Simulation summary

crystal, space group, method, σ_abs/V for a small spherical nanoparticle in water at λ = 400–700 nm [μm²/μm³], σ_abs/V for a small spherical nanoparticle in water at λ = 700–1350 nm [μm²/μm³]
AgSnTe₃, C2/m, r2SCAN+rVV10, 16, 4.8
LaPtZnGe₂, I4̄m2, DFT-r2SCAN, 14, 5.1
LaNiRhGaP, P4/nmm, DFT-r2SCAN, 20, 7.3
Zn₂Al₂Sn, I4/mmm, DFT-r2SCAN, 5.0, 1.9
Ag₆InBi, P6̄m2, DFT-r2SCAN, 18, 2.7
RhPdIn₂, P4/mmm, DFT-r2SCAN, 23, 8.1
SrLaNi2P2, P-3m1, DFT-r2SCAN, 22, 8.5
Pt₄GaSi₃, Pm, DFT-r2SCAN, 9.6, 6.5
MoIr₂, Pnma, DFT-r2SCAN, 6.1, 2.8
stannite-type Cu₂ZnGeTe₄, -, r2SCAN+rVV10, 7.5, 4.8
Y₂Rh₅B₂Sb, P4/mbm, DFT-r2SCAN, 14, 5.9
Sr₂Au₂Al, Fdd2, DFT-r2SCAN, 30, 5.0
Sc₂ZrAs₂, P4/mbm, DFT-r2SCAN, 13, 6.5
FeRh₄Zn₂Ge, P4/mmm, DFT-r2SCAN, 11, 4.7
Ni₅SbP, P4/mmm, DFT-r2SCAN, 19, 5.7
TiNbC₂, R3̄m, DFT-r2SCAN, 9.4, 11
LaMg4Cu, Pmma, DFT-r2SCAN, 20, 3.9
Zn₂SnTe₄, P4̄2m, r2SCAN+rVV10, 5.4, 1.8
HfTaSnC, P-3m1, DFT-r2SCAN, 15, 5.5
YSc2Mg, P4mm, DFT-r2SCAN, 22, 6.7
MgPt₅Zn₂, I4/mmm, DFT-r2SCAN, 14, 4.3
Y2MgBi, P4/mmm, r2SCAN+rVV10, 13, 3.3
CaNiSn₃, Cmmm, DFT-r2SCAN, 15, 6.6
Sn₃TeSe₈, R3̄m, r2SCAN+rVV10, 5.8, 2.0
Li₂Sr₃, P4₂/mnm, DFT-r2SCAN, 107, 4.2
LaRhPd, Imma, DFT-r2SCAN, 13, 3.6
CaCuAuP, P4/nmm, DFT-r2SCAN, 24, 8.0
BaNi₅Ge₃, Cmcm, DFT-r2SCAN, 23, 5.1
ordered Hf₀.₈Zr₀.₂Zn, P4/mmm, DFT-r2SCAN, 13, 4.0
PtCu2Au, P4/mmm, DFT-r2SCAN, 19, 4.7
NiCo₂Te₆, P3̄1m, r2SCAN+rVV10, 17, 5.5
FePdPt2, R3m, DFT-r2SCAN, 14, 2.9